Simulation summary

At the ωB97X-D3(BJ) level, the transition state of the gas-phase ligand exchange TiCpCl3 + Al(CH3)3 → Ti(CH3)Cl3 + Al(CH3)2Cp (singlet path, step 1 of 2) shows an Al–C separation for the bond created by the reaction of 2.28 angstrom and an Al-C Mayer bond order (bond formed by the reaction) of 0.45.

At the ωB97X-D3(BJ) level, the gas-phase ligand exchange RuCl4 + Al(C2H5)3 → Ru(C2H5)Cl3 + Al(C2H5)2Cl shows a length of the aluminum–carbon bond that reacts in the second reactant of 1.96 angstrom, a Mayer bond order of the reacting Al-C bond in the second reactant of 1.03 and a Hirshfeld charge at the Al center of the second reactant of 0.57 e.

According to ωB97X-D3(BJ), the reactant-side complex (gas-phase ligand exchange, Mo(CH$_2$CHCH$_2$)$_4$ + Al(CH$_3$)$_3$ → Mo(CH$_2$CHCH$_2$)$_3$(CH$_3$) + Al(CH$_2$CHCH$_2$)(CH$_3$)$_2$) (singlet) has an Al–C separation for the bond created by the reaction of 2.51 angstrom and an Al-C Mayer bond order (bond formed by the reaction) of 0.33.

At the ωB97X-D3(BJ) level, the homogeneous gas-phase protolytic reaction between Al(C$_2$H$_5$)$_3$ and CH$_3$SH producing Al(C$_2$H$_5$)$_2$(CH$_3$S) and C$_2$H$_6$ shows an Al–C interatomic distance for the bond that reacts in the first reactant of 1.96 angstrom, a Mayer bond order of the reacting Al-C bond in the first reactant of 1.03, a net charge on the Al atom in reactant 1 by Hirshfeld partitioning of 0.57 e, a length of the hydrogen–sulfur bond that reacts in the second reactant of 1.34 angstrom and a Mayer bond order of the reacting H-S bond in the second reactant of 0.98.

According to ωB97X-D3(BJ), the reactant complex of the gas-phase ligand exchange Mo(CH2CHCH2)Cp(CO)2 + Al(CH3)2Cl → MoCpCl(CO)2 + Al(CH2CHCH2)(CH3)2 (singlet) has an Al–C separation for the bond created by the reaction of 3.95 angstrom and an Al-C Mayer bond order (bond formed by the reaction) of 0.00.

According to ωB97X-V, the product complex of the gas-phase ligand exchange MnCp2 + AlCl3 → MnCpCl + AlCpCl2 (sextet) has an Al–C separation for the bond created by the reaction of 2.22 angstrom and an Al-C Mayer bond order (bond formed by the reaction) of 2.23.

According to ωB97X-D3(BJ), the gas-phase protolysis Al(CH3CH(CH3)O)(CH3)2 + PH3 → Al(CH3CH(CH3)O)(CH3)(PH2) + CH4 has an Al–C interatomic distance for the bond that reacts in the first reactant of 1.95 angstrom, a Mayer bond order of the reacting Al-C bond in the first reactant of 1.08, a net charge on the Al atom in reactant 1 by Hirshfeld partitioning of 0.61 e, a length of the hydrogen–phosphorus bond that reacts in the second reactant of 1.42 angstrom and a Mayer bond order of the reacting H-P bond in the second reactant of 0.98.

According to ωB97X-D3(BJ), the transition state of the gas-phase ligand exchange Pt(MeCp)(CH3)3 + Al(C2H5)3 → Pt(C2H5)(MeCp)(CH3)2 + Al(C2H5)2(CH3) (singlet path, step 1 of 2) has an Al–C separation for the bond created by the reaction of 2.35 angstrom and an Al-C Mayer bond order (bond formed by the reaction) of 0.34.

At the ωB97X-D3(BJ) level, the transition state of the gas-phase ligand exchange Pt(CH3)2(cod) + Al(CH3)2Cl → Pt(CH3)(cod)Cl + Al(CH3)3 (singlet path; cod: 1,5-cyclooctadiene) shows a forming Al–C bond length of 2.01 angstrom and a Mayer bond order (MBO) of the Al–C bond being formed of 0.85.

At the ωB97X-D3(BJ) level, the gas-phase protolysis Al(C2H5)Cl2 + HCl → AlCl3 + C2H6 shows an Al–C interatomic distance for the bond that reacts in the first reactant of 1.93 angstrom, a Mayer bond order of the reacting Al-C bond in the first reactant of 1.09, a net charge on the Al atom in reactant 1 by Hirshfeld partitioning of 0.55 e, a length of the hydrogen–chlorine bond that reacts in the second reactant of 1.28 angstrom and a Mayer bond order of the reacting H-Cl bond in the second reactant of 0.99.

At the ωB97X-D3(BJ) level, the transition state for gas-phase ligand exchange between Al(CH$_3$)$_2$Cl and SnCl$_4$ to give Al(CH$_3$)Cl$_2$ and Sn(CH$_3$)Cl$_3$ (singlet path) shows a length of the breaking Al–C bond of 1.99 angstrom, a Mayer bond order for the Al-C bond being cleaved of 0.86, a length of the breaking Sn–Cl bond of 2.60 angstrom, a Mayer bond order for the Sn-Cl bond being cleaved of 0.48, a forming Al–Cl bond length of 2.23 angstrom and a Mayer bond order (MBO) of the Al–Cl bond being formed of 0.77.

According to ωB97X-D3(BJ), an intermediate of the gas-phase ligand exchange NiCp(NO) + AlH3 → NiH(NO) + AlH2Cp (singlet, with both the old and the new bonds) (remark: spin-contaminated) has an Al–C separation for the bond created by the reaction of 2.13 angstrom and an Al-C Mayer bond order (bond formed by the reaction) of 0.75.